DFT results

When a neutral K self-interstitial (K_i) in RbKPb2I6 in #146 (30-atom cell, from the pure elements) is calculated with rMS-RPBEl (remark: doubtful: it includes the strain energy of another functional's geometry), the formation energy is -0.36 eV.
When the YPd6Zn5(0 1 0) surface in #65 (18.5 Å film) is calculated with HSE06 hybrid DFT, the theoretical band gap is 0.00 eV.
We ran PET-MAD-S 1.6 (machine-learned potential) on MgY4In3 in I4/mmm (remark: without LO-TO splitting) and found that its ω_max(Γ) is 216 1/cm.
We ran N12 on MgHg2Se2S in #1 (remark: doubtful: the gap is so narrow that the bands may be inverted) and found that its hole conductivity effective mass (directional harmonic mean) is 0.122 m_0.
We ran PBEsol+DMFT on a neutral missing Cr atom (v_Cr) in CrFe4Ir in #216 (24-atom cell) and found that its largest long-lived d-shell local moment in the paramagnetic state is 1.248 Bohr magnetons and its maximum equal-time d-shell moment is 2.484 Bohr magnetons.
When the CrAl(0 1 0) surface in #62 (4.1 Å film) is calculated with GGA-PBEsol (remark: doubtful), the γ_surf is 1.96 J m-2.
We ran r2SCAN meta-GGA on MnReAl in #107 and found that its ρ is 11.63 g/cm³, its average distance from each atom to its closest neighbor is 2.496 angstrom, its avg. distance from Mn to its 8 NNs is 2.502 angstrom and its avg. distance from Re to its 8 NNs is 2.573 angstrom.
When Mo2Sb3 in #12 is calculated with GGA-PBEsol (remark: without LO-TO splitting), the ω_max(Γ) is 265 1/cm.